DFT results

compound & functional & remark & result \\
\hline
gas-phase silylation Ti(N(CH3)2)2Cl2 + SiH4 → Ti(N(CH3)2)2(SiH3)Cl + HCl & r2SCAN-D4//ωB97X-D3(BJ) & not checked against measurements & ΔH$_{rxn}$ at 298 K 185.5 kJ/mol \\
the gas-phase reaction ZrEt(OMe)3 → ZrH(OMe)3 + C2H4 & CCSD(T)//PBE0-D3(BJ) & not checked against measurements & enthalpy of reaction at 298 K 113.5 kJ/mol \\
gas-phase reaction TiCp2Cl2 + H2O → TiCp2Cl(OH) + HCl & PBE0-D3(BJ) & not checked against measurements & enthalpy of reaction at 298 K 48.2 kJ/mol; reaction entropy change at 298 K, 1 bar 0 J/(mol K) \\
gas-phase reaction InMe2Cl + HF → InMeFCl + CH4 & ωB97M(2)//PBE0-D3(BJ) & not checked against measurements & enthalpy of reaction at 298 K -82.9 kJ/mol \\
gas-phase reaction SiI3OC(CH3)(CHC(CH3)(O)) → SiIOC(CH3)(CHC(CH3)(O)) + I2 & CCSD(T)//PBE0-D3(BJ) & not checked against measurements & enthalpy of reaction at 298 K 189.7 kJ/mol \\
gas-phase reaction AlH2(CH3CH(CH3)O) → AlH(CH3CH(CH3)O) + H & r2SCAN+rVV10//PBE0-D3(BJ) & not checked against measurements & enthalpy of reaction at 298 K 335.6 kJ/mol \\
gas-phase reaction Hf(OEt)4 + H2O → Hf(OH)(OEt)3 + EtOH & CCSD(T)//PBE0-D3(BJ) & not checked against measurements & enthalpy of reaction at 298 K 13.5 kJ/mol \\
gas-phase reaction CH3C(CH2)NC(CH3)NC(CH3)CH3 → CH3C(CH2)NCNC(CH3)CH3 + CH3 & RPBE//PBE0-D3(BJ) & not checked against measurements & enthalpy of reaction at 298 K 267.9 kJ/mol \\